- PtAl2 (Fm-3m), free-standing 0.49 nm thick (100) film, 3 atomic layers, both faces Al-terminated: DFT (r2SCAN) separation of atomic planes 1 and 2 from the top after relaxation 1.421 Å, separation of atomic planes 2 and 3 from the top after relaxation 1.421 Å